Computed values

| Formula | Method | Remark | Insulator mass density ρ [g/cm^3] | Electronic dielectric constant of the gate insulator |
|---|---|---|---|---|
| Mg$_{0.7}$Al$_{0.3}$O$_{1.15}$ on top of 4H-SiC | DFT-r2SCAN | a learned potential made the glass | 2.891 | 2.761 |
| Ge$_{0.9}$Tb$_{0.1}$O$_{1.95}$ on top of GaN | DFT-r2SCAN | a learned potential made the glass | 3.913 | 2.639 |
| Si$_{0.8}$Al$_{0.2}$O$_{1.9}$ on top of 1L MoSe$_{2}$ | DFT-r2SCAN | a learned potential made the glass; this method failed its lab check | 2.261 | 2.173 |
| Hf$_{0.6}$Y$_{0.4}$O$_{1.8}$ on top of 4H-SiC | DFT-r2SCAN | a learned potential made the glass | 7.385 | 3.933 |
| Pr$_{0.9}$Sc$_{0.1}$O$_{1.5}$ on top of 1L MoS$_{2}$ | DFT-r2SCAN | a learned potential made the glass; this method failed its lab check | 5.990 | 4.099 |
| LaN$_{0.39}$O$_{0.91}$ on top of 1L MoTe$_{2}$ | DFT-r2SCAN | a learned potential made the glass; this method failed its lab check | 5.761 | 4.998 |
| Sc$_{0.6}$Ga$_{0.4}$O$_{1.5}$ on top of 4H-SiC | DFT-r2SCAN | a learned potential made the glass | 4.080 | 3.762 |
| Zr$_{0.7}$Tm$_{0.3}$O$_{1.85}$ on top of 4H-SiC | DFT-r2SCAN | a learned potential made the glass | 6.336 | 4.289 |
| Zr$_{0.2}$Si$_{0.8}$O$_{2}$ on top of Ga$_{2}$AsSb | DFT-r2SCAN | a learned potential made the glass; this method failed its lab check | 2.627 | 2.398 |
| amorphous La0.9Y0.1O1.5 on 4H-SiC | DFT-r2SCAN | a learned potential made the glass | 5.864 | 4.096 |
| amorphous Si0.7Ge0.3O2 on 4H-SiC | DFT-r2SCAN | a learned potential made the glass | 2.598 | 2.217 |
| SiN$_{1.04}$O$_{0.44}$ on top of InGaAs$_{2}$ | DFT-r2SCAN | a learned potential made the glass; this method failed its lab check | 2.609 | 3.225 |
| amorphous Ti0.6Si0.4O1.71N0.19 on 4H-SiC | DFT-r2SCAN | a learned potential made the glass | 2.764 | 3.541 |
| Ta$_{0.6}$Y$_{0.4}$O$_{2.1}$ on top of 1L MoTe$_{2}$ | DFT-r2SCAN | a learned potential made the glass; this method failed its lab check | 6.643 | 3.876 |
| Ge$_{0.6}$Al$_{0.4}$O$_{1.1}$N$_{0.47}$ on top of 1L WS$_{2}$ | DFT-r2SCAN | a learned potential made the glass; this method failed its lab check | 3.638 | 3.116 |
| Si$_{0.6}$Ta$_{0.4}$O$_{1.89}$N$_{0.21}$ on top of 4H-SiC | DFT-r2SCAN | a learned potential made the glass | 4.158 | 2.852 |